Calculations on Ti2PtS6 (space group P-3m1) (on the lattice of Hf2PtS6) with rev-vdW-DF2 yield a Poisson's ratio (Hill average) of 0.146.

Calculations on Co₂Si (cobalt silicide) (space group Fm3̄m, No. 225) with r2SCAN meta-GGA yield a Poisson's ratio (Hill average) of 0.382, a longitudinal speed of sound in a polycrystal of 5.959 km/s, a transverse speed of sound in a polycrystal of 2.600 km/s and an elastic Debye temperature of 382.9 K.

With r2SCAN meta-GGA, we obtain for KCaTa2O6 (space group Fm-3m) (on the lattice of KBaTa2O6) a Poisson's ratio (Hill average) of 0.262, a longitudinal speed of sound in a polycrystal of 6.774 km/s, a transverse speed of sound in a polycrystal of 3.850 km/s and an elastic Debye temperature of 538.4 K.

Calculations on B2 IrAl (space group Pm-3m) with r2SCAN meta-GGA yield a Poisson's ratio (Hill average) of 0.309, a longitudinal speed of sound in a polycrystal of 5.418 km/s, a transverse speed of sound in a polycrystal of 2.847 km/s and an elastic Debye temperature of 399.1 K.

With DFT (PBEsol), we obtain for SrGeS₃ (space group Pm3̄m, No. 221) a Poisson's ratio (Hill average) of 0.299, a longitudinal speed of sound in a polycrystal of 5.280 km/s, a transverse speed of sound in a polycrystal of 2.828 km/s and an elastic Debye temperature of 338.8 K.

Calculations on Zn₄C (zinc carbide) (space group Pm3̄m, No. 221) with DFT (PBEsol) yield a Poisson's ratio (Hill average) of 0.447.

With DFT (PBEsol), we obtain for fluorite TiO2 (space group Fm-3m) a Poisson's ratio (Hill average) of 0.353. Measurements on TiO2 (phase not stated) find a Poisson's ratio of 0.28 (polycrystal, 298 K).

With HSE06 hybrid DFT, we obtain for Mg₄La₄Li₃CdIn₄ (space group P4̄3m, No. 215) a Poisson's ratio (Hill average) of 0.267, a longitudinal speed of sound in a polycrystal of 3.895 km/s, a transverse speed of sound in a polycrystal of 2.197 km/s and an elastic Debye temperature of 247.1 K.